DFT results

Crystal, Case, Theory, Four-phonon scattering fraction for heat-carrying modes at 900 K from the Boltzmann transport equation with r2SCAN+U [%]
quadruple perovskite NdCu3Fe4O12, temperature: 900, r2SCAN+U, 13.0